[r2SCAN] cubic SrTiO3 (Pm-3m) with Zr on 6.25% of the Ti sites (1.0×10²¹ cm⁻³), periodic array of neutral dopants, at the undoped r2SCAN lattice, no spin-orbit coupling (remark: not checked against measurements; forms that distort the whole host were lower): host-band free-carrier density normalised to the dopant density = 0.00
[r2SCAN on r2SCAN+rVV10 geometries] 2H-phase MoTe2 (P63/mmc) with 12.5% substitution of Re for Mo (dopant density 1.6×10²¹ cm⁻³), bulk layered crystal, periodic array of neutral dopants, at the undoped r2SCAN+rVV10 lattice, site symmetry mm2, no spin-orbit coupling (remark: not checked against measurements; another form is close in energy, and other methods may prefer it; one dopant per cell can't show mixed charge states): host-band free-carrier density normalised to the dopant density = 0.00
[r2SCAN on r2SCAN+rVV10 geometries] 2H-phase MoSe2 (P63/mmc) with 6.25% substitution of O for Se (dopant density 2.0×10²¹ cm⁻³), bulk layered crystal, periodic array of neutral dopants, at the undoped r2SCAN+rVV10 lattice, no spin-orbit coupling (remark: not checked against measurements): host-band free-carrier density normalised to the dopant density = 0.00
[HSE06 on r2SCAN geometries] In-site-doped In2O3 (Ia-3) with [Mn]/([Mn] + [In]) = 3.12% (9.5×10²⁰ cm⁻³), periodic array of neutral dopants, site beside 6 O, at the undoped r2SCAN lattice, site symmetry 2, no spin-orbit coupling (remark: not checked against measurements; another form is close in energy, and other methods may prefer it; one dopant per cell can't show mixed charge states): host-band free-carrier density normalised to the dopant density = 0.00
[LAK on r2SCAN geometries] boron-doped β-Ga2O3 (C2/m) at a doping level of 6.3×10²⁰ cm⁻³ (1.67% of the gallium sites), periodic array of neutral dopants, site beside 4 O, at the undoped r2SCAN lattice, site symmetry m, no spin-orbit coupling (remark: not checked against measurements; another form is close in energy, and other methods may prefer it): host-band free-carrier density normalised to the dopant density = 0.00